Within r2SCAN+rVV10, w-AlN with Be at 6.25% of the metal sites and charge-balancing vacancies at 2.08% of the N sites (zero stress, one Al45Be3N47 special quasirandom structure (SQS)) is found to have a stiffened longitudinal acoustic velocity along c of 10.98 km/s.
Within scalar-relativistic r2SCAN, an isolated pair of neutral Al and Co atoms (lowest electronic state found, the interaction energy over the bare nuclei's repulsion) (remark: not checked against measurements) is found to have a V(r)/[Z₁Z₂e²/(4πε₀r)] at a separation of 0.45 Å of 0.0846, a V(r)/[Z₁Z₂e²/(4πε₀r)] at a separation of 0.5 Å of 0.0692, a V(r)/[Z₁Z₂e²/(4πε₀r)] at a separation of 0.6 Å of 0.0479 and a V(r)/[Z₁Z₂e²/(4πε₀r)] at a separation of 0.7 Å of 0.0340.
Within PBE0-D3(BJ)//ωB97X-D3(BJ), the gas-phase protolysis SiH2I2 + HI → SiHI3 + H2 is found to have an enthalpy of reaction at 298 K of -66.0 kJ/mol.
An ordered monolayer of the amine C4H11N (R-NH2 → RNH2*, R = butyl) on adsorbate-free Cu(111) surface (molecular coverage 5.21 nm⁻², 2 per periodic cell) was studied in r2SCAN+rVV10 on rev-vdW-DF2 geometries (remark: not checked against measurements; not every molecule is bonded to the surface), where its ΔE_rxn per molecule (vs uncoated surface + gas, negative if favourable) equals -0.93 eV.
Within r2SCAN ΔSCF, an In atom (with a share of the trapped electrons; neighbours O at 2.11, 2.13, 2.27 and 2.56 Å; nearest metal In at 2.94 Å; 3.6 Å from the defect) at interstitial H (charge -1; as a hydroxyl; nearest metals Zn at 2.2 Å, Ga at 2.2 Å, Ga at 2.6 Å, Zn at 2.8 Å and In at 3.1 Å) in am-InGaZnO4 (remark: not checked against measurements; a learned potential made the glass; metals trap two of the electrons, and in HSE06 such forms are almost never as stable as charge +1; includes a lasting rearrangement of the glass; without the cell's charged background, about 0.2 eV higher per unit of positive charge) is found to have an In 3d core-level shift (CLS) from the mean In binding energy in the pristine film of -0.31 eV.
the reaction CHCHCHCHC(CH)O* + O* → CHCHCHCHC(C)O* + OH* on Ir(211) was studied in harmonic transition-state theory on r2SCAN+rVV10//rev-vdW-DF2 (remark: the same calculation in rev-vdW-DF2 missed its lab check on barriers), where its common logarithm of the rate constant of the forward reaction in s⁻¹ per site, at 200 °C and unit coverages equals -3.5, its common logarithm of the rate constant of the forward reaction in s⁻¹ per site, at 300 °C and unit coverages equals -0.6, its common logarithm of the rate constant of the forward reaction in s⁻¹ per site, at 400 °C and unit coverages equals 1.5 and its 300 °C reverse rate constant per site at unit coverages, log10(k/s⁻¹) equals -0.6.
Within PBEsol, Ta on Pt's site in Pt (Fm-3m) (remark: this method missed its lab check) is found to have a change in defect formation energy at -1.5% volumetric strain under hydrostatic deformation of 44 meV, a change in defect formation energy at +1.5% volumetric strain under hydrostatic deformation of -42 meV, a change in defect formation energy at -2% biaxial strain in the (111) plane of 105 meV, a change in defect formation energy at +2% biaxial strain in the (111) plane of 18 meV, a change in defect formation energy at -1% strain under uniaxial stress along [100] of 6 meV and a change in defect formation energy at +1% strain under uniaxial stress along [100] of -4 meV.
Within B2GP-PLYP-D3(BJ)//ωB97X-D3(BJ), S⁺ fragment ion production via e⁻ + WS2 → WS + S⁺ + 2e⁻ in the gas phase (remark: not checked against measurements; a ground state's spin is unsure; spin-contaminated) is found to have a reaction threshold energy from thermochemistry at 0 K of 15.62 eV.
Within B2GP-PLYP-D3(BJ)//ωB97X-D3(BJ), the gas-phase electron-impact dissociative ionization e + TaCl(NH2) → TaCl⁺ + NH2 + 2e (remark: not checked against measurements; a ground state's spin is unsure) is found to have a reaction threshold energy from thermochemistry at 0 K of 12.09 eV.
The reaction Si (second layer) + Ge (top layer) → Si (top layer) + Ge (second layer) (direct exchange between the top two layers; the two bonded atoms swap places directly, with no adatom or vacancy to help) on 2×1-reconstructed clean Ge(001) (2.56 nm² surface cell) was studied in r2SCAN+rVV10 (remark: not checked against measurements), where its reaction energy (negative = exothermic) equals 0.31 eV and its reaction energy to the product at the most stable site found equals 0.18 eV.
Within transition-state theory on r2SCAN+rVV10, the reaction CH3O3S* → CH3O2S* + O* at a full inhibitor layer of methanesulfonic acid (bound by MeSO3H → CH3SO3* + ½ H2; 5.7 per nm²) on bare Ru(0001) (1.57 nm² cell) (remark: this method missed its lab check on layers' densities and losses; faster ways of decomposing weren't searched; the product can fall back, so it assumes a further step that takes 1 s; the products may lie far above their lowest places; with estimated vibrations) is found to have a log10 of the site-normalised net rate (s⁻¹) at 150 °C, parallel reactions not considered of -19.5, a log10 of the site-normalised net rate (s⁻¹) at 250 °C, parallel reactions not considered of -15.8, a log10 of the site-normalised net rate (s⁻¹) at 350 °C, parallel reactions not considered of -13.2 and a log10 of the site-normalised net rate (s⁻¹) at 450 °C, parallel reactions not considered of -11.4.
the reaction RuCl4* + SiI3* → RuCl3* + SiClI3* on Ru/Si-terminated CsCl-type RuSi(110) was studied in harmonic transition-state theory on optB88-vdW//rev-vdW-DF2 (remark: the same calculation in rev-vdW-DF2 missed its lab check on barriers; the path may rise further; only an estimate, as no saddle converged; further bonds break past the saddle), where its common logarithm of the rate constant of the forward reaction in s⁻¹ per site, at 200 °C and unit coverages equals 0.7, its common logarithm of the rate constant of the forward reaction in s⁻¹ per site, at 300 °C and unit coverages equals 2.9, its common logarithm of the rate constant of the forward reaction in s⁻¹ per site, at 400 °C and unit coverages equals 4.5 and its 300 °C reverse rate constant per site at unit coverages, log10(k/s⁻¹) equals 12.8.
Within optB88-vdW//r2SCAN+rVV10, the reaction Hf(MeCp)2Me(OMe) → C14H19HfO* + H* (by C-H scission; Hf(MeCp)2Me(OMe) = methoxo(methyl)bis(methylcyclopentadienyl)hafnium) at a full inhibitor layer of butanethiol (bound by BuSH → C4H9* + S* + ½ H2; 2.7 per nm²) on W(110) (clean surface) (1.48 nm² supercell) (remark: not checked against measurements) is found to have a ΔE‡ relative to the separated reactants of 0.19 eV, a reaction barrier from the adsorbed state of 1.31 eV, a transition-state energy difference between the inhibited and uninhibited surfaces (inhibited − uninhibited, each at its best site) of 2.42 eV and a final-state energy with products adsorbed, relative to reactants at infinite separation of -0.51 eV.
one Al-for-Si substitution 3.2 Å deep in Mo3Si(110) with Si termination was studied in rev-vdW-DF2, where its perpendicular height of aluminum measured from the outermost atoms of the clean surface equals -3.22 angstrom, its distance of Al from the ideal lattice position equals 0.01 angstrom, its shortest Al–Mo distance equals 2.67 angstrom, its partial charge on Al from Bader analysis equals 1.22 e and its greatest distance moved by a host atom equals 0.04 angstrom.
Within r2SCAN-D4/SMD//B3LYP-D4 with no outer waters, the binding of neutral C2H8O7P2 to [Hf(OH)4(H2O)2] in water yielding [Hf(C2H5O7P2)(OH)(H2O)3] and 2 H2O (ligand, in any protonation state: 1-hydroxyethane-1,1-diphosphonate) (remark: not checked against measurements, and ωB97M-V/SMD's mean absolute error on binding constants is 8.1 log units) is found to have a base-10 logarithm of the equilibrium constant at 25 °C of 17.8.
gaseous CHFBr2 (name: dibromofluoromethane) was studied in binary-encounter-Bethe (BEB) theory on Hartree-Fock orbitals with an ωB97M-V threshold (remark: not checked against measurements), where its electron-impact total ionization cross section (TICS) at 12 eV equals 0.227 Å², its electron-impact total ionization cross section (TICS) at 15 eV equals 1.61 Å², its electron-impact total ionization cross section (TICS) at 20 eV equals 3.91 Å², its electron-impact total ionization cross section (TICS) at 30 eV equals 7.08 Å², its electron-impact total ionization cross section (TICS) at 50 eV equals 9.70 Å² and its electron-impact total ionization cross section (TICS) at 70 eV equals 10.2 Å².
β-Si3N4(0001) with 6.0 OH and 6.0 NH per nm², after replacing 0.7 OH per nm² by F (1.50 nm² cell) was studied in rev-vdW-DF2//r2SCAN+rVV10 (remark: the starting surface has a lower form), where its E_vac(modified) − E_vac(unmodified), each relative to the potential deep in the slab equals -0.04 eV.
The Al_{Si}-V_{C} complex in 4H-SiC (P6_3mc) (4H polytype, charge 0, spin 1/2, on the hexagonal site of C and the quasi-cubic site of Si, about Cs symmetry, nucleus: Si with 4 C at 1.88 to 1.89 Å, 3.04 Å from the atom with the most spin, mean of 2 alike) was studied in DD-PBE0 on HSE06 geometries, where its net unpaired spin inside the atomic Voronoi polyhedron equals 0.016 electrons.
gaseous SiMe(CF3)⁺ (doublet, cation of: methyl(trifluoromethyl)silicon) was studied in ωB97X-D3(BJ), where its shortest central atom–ligand distance d(Si–C) equals 1.825 angstrom, its longest center-to-ligand Si–C distance equals 1.974 angstrom and its C-Si-C bond angle equals 114 °.
a single gas-phase pair of neutral Li and Ba atoms (lowest state found, classical two-body scattering using the repulsive portion of V(R), COM collision energy) was studied in scalar-relativistic CCSD(T) (remark: not checked against measurements; less sure, as one determinant describes the pair poorly), where its diffusion cross section at 300 eV equals 1.28 Å², its diffusion cross section at 1000 eV equals 0.532 Å² and its diffusion cross section at 3000 eV equals 0.210 Å².
Within HISS, the Bi_{Ge}-V_{Ge} complex in Ge-I (total spin moment of 1 μB in the -2 charge state and 0 μB in the -3 charge state) (remark: such values missed their lab check) is found to have a photoluminescence linewidth at 0 K for recombination of a conduction-band electron with the defect in charge state -2 of 0.09 eV and a PL FWHM (0 K, hole capture, initial charge -3) of 0.05 eV.
Within r2SCAN-D4//ωB97X-D3(BJ), the gas-phase dissociative ionization e⁻ + GeEtCl3 → GeCl3 + C2H5⁺ + 2 e⁻ (remark: not checked against measurements) is found to have a reaction threshold energy from thermochemistry at 0 K of 11.22 eV.
Within harmonic transition-state theory on RPBE//rev-vdW-DF2, CH3C(C)CH2* -> CH3C(C)CH* + H* on γ-TiAl(110) with Al termination is found to have a log₁₀ of the forward rate constant kf (s⁻¹) at 200 °C of 4.3, a log₁₀ of the forward rate constant kf (s⁻¹) at 300 °C of 5.8, a log₁₀ of the forward rate constant kf (s⁻¹) at 400 °C of 6.8 and a 300 °C reverse rate constant per site at unit coverages, log10(k/s⁻¹) of 3.1.
Within transition-state theory with Eckart tunneling on ωB97M-V//ωB97X-D3(BJ), the gas-phase protolysis MoCp(CO)2(NO) + HCOOH → Mo(HCOO)(CO)2(NO) + CpH (remark: this method missed its lab check on rates) is found to have a log10(k∞/k_coll) at 100 °C of -23.9, a log10(k∞/k_coll) at 200 °C of -20.2, a log10(k∞/k_coll) at 300 °C of -17.7 and a log10(k∞/k_coll) at 400 °C of -15.9.
the unimolecular decomposition of AsF2(g) to AsF(g) and F(g) was studied in r2SCAN-D4//ωB97X-D3(BJ) (remark: not checked against measurements), where its BDE at 0 K equals 4.60 eV.
Within r2SCAN+rVV10, HfO2 with tantalum on 12.5% of its cation sites and charge-compensating vacancies on 3.12% of its cation sites, in the polar orthorhombic Pca2_1 phase (zero external stress, single Hf27Ta4O64 SQS cell, lowest-lying free (unconstrained) switching path found, 32-f.u. cell) is found to have a volume per cation at the transition state of 32.99 Å^3 and a calculated bandgap (at the transition state) of 4.0 eV.
Within r2SCAN, the O_{N}-V_{N} complex in wurtzite GaN (defect charge of 0) is found to have an average net Bader charge of 2 nitrogen atoms at a distance of 3.5 Å from the defect centre of -1.59 e, a Bader effective charge of an individual N atom at a distance of 3.9 Å from the defect center of -1.59 e, an average net Bader charge of 2 nitrogen atoms at a distance of 4.1 Å from the defect centre of -1.61 e, a Bader effective charge of an individual N atom at a distance of 4.4 Å from the defect center of -1.61 e, an average net Bader charge of 2 nitrogen atoms at a distance of 4.5 Å from the defect centre of -1.62 e and an average net Bader charge of 2 nitrogen atoms at a distance of 4.8 Å from the defect centre of -1.61 e.
a 4-layer stack of InSe in AbbA BccB CbbC AccA stacking (stacking listed bottom to top, anions in uppercase) was studied in r2SCAN+rVV10, where its vdW gap d_vdW between layers 1 and 2 from the bottom (atomic plane to atomic plane) equals 3.121 angstrom, its vdW gap d_vdW between layers 2 and 3 from the bottom (atomic plane to atomic plane) equals 3.163 angstrom and its vdW gap d_vdW between layers 3 and 4 from the bottom (atomic plane to atomic plane) equals 3.121 angstrom.
Within one-shot HSE06 on r2SCAN+rVV10 orbitals and geometries, an m-ZrO2 (001) slab in vacuum (P21/c, 6 cation layers) (with 2 NH in place of 2 O per face in a 27 Å² surface unit cell) (remark: not checked against measurements; sensitive to the arrangement of H; the k-mesh can miss a band edge) is found to have an ionisation energy I (mean of top and bottom faces) of 6.13 eV, an EA (average of both surfaces) of 1.65 eV and a calculated bandgap (counting any surface states) of 4.5 eV.
An In atom (neighbours O at 2.06, 2.08 and 2.08 Å; nearest metal Zn at 3.07 Å; 1.89 Å from the defect) with the most spin in its sphere at an O vacancy holding one H (charge 0; as H on metal; the missing O was bonded to 2 In and 2 Zn; nearest metals In at 1.9 Å, In at 2.2 Å, Zn at 2.3 Å, Zn at 2.5 Å and In at 3.5 Å) in a-In–Ga–Zn–O with cation ratio In:Ga:Zn = 1:1:4 was studied in HSE06 on r2SCAN geometries (remark: a learned potential made the glass; it may ionize in a larger cell; this form is never the stable one in HSE06), where its s-orbital spin population in the atom's PAW sphere equals 0.090 electrons, its l = 1 projected spin population in the atom's PAW augmentation sphere equals 0.070 electrons and its atomic d spin population ρd within the PAW radius equals 0.012 electrons.
A F_{O} center in HfZrO4 (Cmmm) (Wyckoff site 4g with 1 Hf and 2 Zr neighbors at an average distance of 2.10 Å) was studied in r2SCAN with HSE06 band edges + a polaron self-interaction correction (remark: such peaks were too low in GaN; this method missed its lab check on levels), where its vertical emission energy for radiative hole capture by the 0 state equals 3.76 eV.
Within PBEsol, chlorine diffusion along the coincidence-site-lattice interface between copper (111) and nitrogen-terminated TiN(111) (domain-matched at 4:3 surface unit cells, 30° twist, TiN carrying strains of -2.4% and -2.4%) (remark: the same calculation in r2SCAN missed its lab check; an idealized interface) is found to have an activation energy for diffusion along [-101] (including any defect formation energy) of 0.69 eV, an activation energy for diffusion along [1-21] (including any defect formation energy) of 0.69 eV, an activation energy in the easiest direction minus the bulk value of -0.90 eV and an effective boundary activation energy with segregation, Qgb + E_seg, minus the bulk activation energy (lowest-Q direction) of -1.21 eV.